Calculated properties

diffusion of the Al interstitial or interstitialcy along the Σ5 (310)[001] symmetric tilt grain boundary in diamond-cubic Si, charge state q = +1 / DD-PBE0 (remark: not checked against measurements; no finite-size charge correction; its electronic state is unsure; not relaxed in its magnetic state) / migration barrier (along [1-30]): 0.91 eV / migration barrier in the easiest direction minus the bulk's: -0.73 eV
baddeleyite-type HfO₂, Pd substitutional on Hf, N↑ − N↓ equivalent to 0 μB at q = -2 and 1 μB at q = -3 / DD-r2SCAN / transition level above valence band (-2/-3): 4.73 eV / transition level below conduction band (-2/-3): 1.85 eV
iridium (111) substrate carrying an adsorbed layer of atomic oxygen, A = 1.03 nm² / r2SCAN+rVV10//rev-vdW-DF2 (remark: the surface itself rearranges) / mean formation energy per adsorbate (15.5 per nm², against O2(g)): -1.26 eV
CoSi₂ in Fm-3m, fluorite phase, compressive loading parallel to [100], uniaxial stress condition / r2SCAN / true compressive stress (at 12% compressive strain): 34.1 GPa
polar orthorhombic (Pca21) Hf₀.₅Zr₀.₅O₂ with Ca on 6.25% of the cation sites and compensating vacancies on 3.12% of the O sites, zero stress, single Hf₁₅Zr₁₅Ca₂O₆₂ SQS, lowest-energy unconstrained switching path found, 32 f.u. reversed / LDA (remark: not checked against measurements) / switching barrier: 27.0 meV per formula unit
beta-N₄Si₃, B substitutional on Si, charge 0, spin 1/2, about Cs symmetry, nucleus: N with 3 Si at 1.74 to 1.75 Å, 2.81 Å from the atom with the most spin, mean of 2 alike / DD-PBE0 on HSE06 geometries / isotropic ¹⁴N hyperfine coupling a: 5.70 MHz / axial ¹⁴N hyperfine coupling b (A∥ = a + 2b): 4.84 MHz / quadrupole coupling eQVzz/h of ¹⁴N: -1.53 MHz / net spin on the atom (in its Voronoi cell): 0.083 electrons
the gas-phase dissociative ionization e⁻ + W(CO)2(NH3) → W(CO)2 + NH3⁺ + 2 e⁻ / ωB97M-V//ωB97X-D3(BJ) (remark: not checked against measurements) / thermochemical threshold energy at 0 K: 11.61 eV
Cu in Fm-3m, cleavage fracture on (100) planes, fracture between adjacent planes of atoms initially 1.79 Å apart / RPBE on rescaled r2SCAN geometries (remark: not checked against measurements) / relaxed work of separation (both faces together, in the 1×1 cell): 2.49 J/m² / rigid work of separation (both faces together, unrelaxed): 2.51 J/m² / peak traction (in rigid separation, estimated at r2SCAN's peak opening): 18.1 GPa
LaPtSi₂ in Cmcm, at the r2SCAN equilibrium geometry, lattice constants ordered c < a < b / LAK / mean Fermi velocity: 7.46 ×10⁵ m/s
H₂O* → OH* + H* on O-precovered, Al-terminated RuAl(100) (20.5 O/nm²), A = 1.07 nm² / r2SCAN+rVV10//rev-vdW-DF2 (remark: the same calculation in rev-vdW-DF2 missed its lab check on clean surfaces' barriers; the layer has a lower arrangement that the search missed; the barrier may be too high, as the path starts above the reactants' lowest state; the surface itself rearranges; the layer rearranges into a higher form than its reference, and a lower one may exist; may include a further rebuilding of the surface) / energy of the transition state relative to the gas-phase reactant: 0.77 eV / energy of the transition state less that on the clean surface, both relative to the gas: 1.04 eV
reaction Al(acac)(CH3)* → Al(CH3)* + acac* on Al-terminated θ-CuAl2(001), acac: acetylacetonate / rev-vdW-DF2 (remark: the surface itself rearranges) / Al-O distance in the transition state (breaking bond): 2.52 Å / magnitude of the transition state's imaginary frequency (rigid slab): 114 cm-1 / zero-point correction to the forward barrier: -0.04 eV
brookite TiO2 with 1 Al for Ti and 1 Ta for Ti in 16 formula units, fully optimized lattice, most stable atomic arrangement found / HSE06 on r2SCAN+rVV10 geometries (remark: the same calculation in r2SCAN+rVV10 missed its lab check; these methods wrongly put other TiO2 phases below rutile; the brookite cell's phonons weren't tested) / energy relative to the rutile phase: -32.4 meV per formula unit
H_i defect in amorphous Ga-Zn oxide, cation ratio Ga:Zn = 5:1, total charge -1, r(H–Ga) = 1.53 Å, r(H–Zn) = 2.17 Å, r(H···O) = 2.43 Å to the nearest O / r2SCAN (remark: a learned potential made the glass; this method's wavenumbers just missed their lab check) / highest harmonic wavenumber of H: 2047 cm-1 / Bader charge of H: -0.37 e
amorphous InGaZnO₄, Ga atom (bonded to 4 O at 1.84 to 1.95 Å), quenched sample no. 1, free of defects / r2SCAN with semicore states (remark: such values missed their lab check; a learned potential made the glass) / quadrupole coupling C_Q of ⁷¹Ga: 20.1 MHz
gaseous Rh(OH)⁺, quartet, cation of: hydroxorhodium / ωB97X-D3(BJ) (remark: a ground state's spin is unsure) / Rh-O distance: 1.866 Å
TiAl3 in I4/mmm, Ga migration by the vacancy mechanism, on Al's site, paired with a vacancy of Al, rich limits set by the pure elements or spontaneous vacancies, ignoring other compounds / optB86b-vdW on r2SCAN geometries (remark: the same calculation in r2SCAN missed its lab check; an upper bound; diffusion in real samples may be far faster) / activation energy of diffusion with equilibrium vacancies (Ti-rich): 2.67 eV / activation energy of diffusion with equilibrium vacancies (Al-rich): 3.20 eV
a-SiO₂ (4.1 OH/nm²), reaction Ru(dmbd)(CO)3 → Ru(dmbd)(CO)2* + CO (Ru(dmbd)(CO)3 = tricarbonyl(2,3-dimethylbutadiene)ruthenium) at a full inhibitor layer of (dimethylamino)trimethylsilane (bound by SiMe3(NMe2) + H* → SiC3H9* + C2H7N; 2.8 per nm²), less one molecule per cell,, supercell area of 1.45 nm² / HSE06-D3(BJ)//r2SCAN+rVV10 (remark: not checked against measurements; from a constrained structure, not a true saddle; one patch of a glass that a learned potential made; the constraint may raise the top; the slab has a lower form; the true top may be higher) / transition-state energy (relative to the separated reactants): 2.12 eV / activation barrier (from the adsorbed state): 2.82 eV
monoclinic P21/c HfO₂ with 6.25% cation-site Al doping and 1.56% of O sites vacant for charge compensation, +2% biaxial strain relative to the polar phase's (001) plane, lowest-energy orientation for this phase, one Hf₃₀Al₂O₆₃ SQS cell / HSE06 on r2SCAN+rVV10 geometries (remark: not checked against measurements) / energy relative to the polar Pca21 film: -88.4 meV per formula unit
GeLuNi in Pnma, r2SCAN cell and atomic positions, with c > a > b / HSE06 / ballistic conductance per area (across the (001) plane): 0.358 ×10¹⁵ S/m² / ballistic conductance per area (across the (100) plane): 0.442 ×10¹⁵ S/m² / ballistic conductance per area (across the (010) plane): 0.608 ×10¹⁵ S/m² / ballistic conductance per area (across the (110) plane): 0.559 ×10¹⁵ S/m² / ballistic conductance per area (across the (101) plane): 0.411 ×10¹⁵ S/m² / ballistic conductance per area (across the (011) plane): 0.564 ×10¹⁵ S/m²
intermediate of the gas-phase ligand exchange WH2Cp2 + AlH3 → WH3Cp + AlH2Cp, spin multiplicity 1, containing both the breaking and the forming bonds / PW6B95-D3(BJ)//ωB97X-D3(BJ) (remark: not checked against measurements; strong spin-orbit coupling is left out) / enthalpy at 298 K relative to the separated reactants: -10.8 kJ/mol
zinc blende Si₀.₅Ge₀.₅ in F-43m, C interstitial, an ordered alloy, charge -1, spin 1/2, about Cs symmetry, nucleus: Si with 4 Ge at 2.38 to 2.40 Å, 5.74 Å from the atom with the most spin, mean of 4 alike / PBEsol on HSE06 geometries / net spin on the atom (in its Voronoi cell): 0.014 electrons
gas-phase dissociative ionization e⁻ + BCl2(NEt2) → BCl(NEt2)⁺ + Cl + 2 e⁻ / B2GP-PLYP-D3(BJ)//ωB97X-D3(BJ) (remark: not checked against measurements) / thermochemical threshold energy at 0 K: 11.18 eV
amorphous Ga₂O₃, O atom (bonded to 3 Ga at 1.85 to 1.93 Å), quenched sample no. 2, free of defects / r2SCAN (remark: such values missed their lab check; a learned potential made the glass) / quadrupole coupling C_Q of ¹⁷O: 5.08 MHz / field-gradient asymmetry η: 0.47
zinc blende BP in F-43m, Sn substitutional on B, q = +1, defect density 1×10²⁰ cm⁻³, without phonon-carrier scattering / HSE06 (partly with r2SCAN force constants) + T-matrix and Boltzmann transport (remark: the same calculation in r2SCAN missed its lab check on dopants that give free carriers; from a small supercell, whose images affect the defect strongly) / lattice thermal conductivity at 300 K (free paths limited by boundaries to 20 nm): 27.5 W/(m K) / lattice thermal conductivity at 300 K (free paths limited by boundaries to 100 nm): 60.4 W/(m K) / lattice thermal conductivity at 300 K (free paths limited by boundaries to 1000 nm): 95.4 W/(m K)